Calculated properties

RPBE gives the (11-21) surface of HfSn2 in P6222 (slab: large) an E_ads(H) from RPBE of -0.37 eV.

RPBE predicts that As2BaZn2(10-11) surface in P-3m1 has an E_ads(H) from RPBE of 1.06 eV.

RPBE gives wurtzite CdS (remark: relaxed again to a volume 8% larger than its try's) an E_ads(H) from RPBE of 1.29 eV.

RPBE gives Ge2Zr(021) surface in Cmcm (slab: large) an E_ads(H) from RPBE of 0.01 eV, an E_ads(Cl) from RPBE of -1.14 eV and a RPBE adsorption energy of H relative to that of Cl of 1.15 eV.

RPBE predicts that InNSm3(100) surface in Pm-3m has an E_ads(H) from RPBE of -0.63 eV.

RPBE predicts that the (001) surface of LiBa3Ru2O9 in Cmcm has an E_ads(H) from RPBE of -1.24 eV, a CH3 adsorption energy using the revised PBE functional of Hammer, Hansen and Nørskov of 0.05 eV and a difference in adsorption energy (H minus CH3) calculated with the RPBE functional of -1.29 eV.

RPBE predicts that 9R-BaO3Ru(10-11) surface in R-3m has an E_ads(H) from RPBE of -0.62 eV, a CH3 adsorption energy using the revised PBE functional of Hammer, Hansen and Nørskov of 0.45 eV and a difference in adsorption energy (H minus CH3) calculated with the RPBE functional of -1.06 eV.

RPBE predicts that the (110) surface of MnCo3Al2 in P4/mmm has an E_ads(H) from RPBE of -0.61 eV, a N2 adsorption energy using the revised PBE functional of Hammer, Hansen and Nørskov of -0.06 eV and a difference in adsorption energy (H minus N2) calculated with the RPBE functional of -0.55 eV.

RPBE gives NbRh(101) surface in P4/mmm (slab: large) an E_ads(H) from RPBE of -0.70 eV, an E_ads(N) from RPBE of -1.66 eV and a RPBE adsorption energy of H relative to that of N of 0.957 eV.

RPBE gives Bi3In5 in I4/mcm (remark: relaxed again to a c axis 10% longer than its try's) an E_ads(H) from RPBE of 0.57 eV, an OH adsorption energy using the revised PBE functional of Hammer, Hansen and Nørskov of 0.31 eV and a difference in adsorption energy (H minus OH) calculated with the RPBE functional of 0.25 eV.

RPBE gives Fe13Ga3(110) surface in Pm-3m (slab: large) an E_ads(H) from RPBE of -0.68 eV, an E_ads(S) from RPBE of -2.33 eV and a RPBE adsorption energy of H relative to that of S of 1.65 eV.

RPBE predicts that CoCu3Zr4(001) surface in P4/mmm (slab: large) has an E_ads(H) from RPBE of -0.60 eV, an E_ads(Cl) from RPBE of -2.51 eV and a RPBE adsorption energy of H relative to that of Cl of 1.91 eV.